r2SCAN+SOC run on La2Zn3Al6 in P-62m, No. 189 finished: near-Fermi-level density of states (DOS, window half-width ≈ 0.4 eV) = 0.281 states/eV per atom
optB88-vdW run on Co3CdN in Pm-3m, No. 221 finished: near-Fermi-level density of states (DOS, window half-width ≈ 0.4 eV) = 1.032 states/eV per atom, spin polarisation near the Fermi level = -35.25 %, highest spin moment of any atom = 0.980 Bohr magnetons
r2SCAN+rVV10 run on MnPd14Ag in P4/mmm, No. 123 finished: near-Fermi-level density of states (DOS, window half-width ≈ 0.4 eV) = 1.155 states/eV per atom, spin polarisation near the Fermi level = -19.03 %, highest spin moment of any atom = 4.300 Bohr magnetons
HSE run on Ta8Pt in Fmmm, Ti substituting for Ta (next to 8 Ta), 1 in 32 finished: near-Fermi-level density of states (DOS, window half-width ≈ 0.4 eV) = 0.704 states/eV per atom
r2SCAN+SOC run on SrCu2Al3 in Cmcm, No. 63, Ga-for-Al substitution (7-fold site), 1 in 12 finished: near-Fermi-level density of states (DOS, window half-width ≈ 0.4 eV) = 0.218 states/eV per atom
r2SCAN+D3(BJ) run on Ca4AuZn in P4/mmm, No. 123, neutral Au vacancy defect, 24-atom cell finished: near-Fermi-level density of states (DOS, window half-width ≈ 0.4 eV) = 0.793 states/eV per atom
revTPSS run on Sb3Te2Se2 in C2/m, No. 12, S-for-Te substitution, 25% S finished: near-Fermi-level density of states (DOS, window half-width ≈ 0.4 eV) = 0.344 states/eV per atom
HSE run on Ti3InN in Cmmm, No. 65, S-for-N substitution, 1 in 6 finished: near-Fermi-level density of states (DOS, window half-width ≈ 0.4 eV) = 0.478 states/eV per atom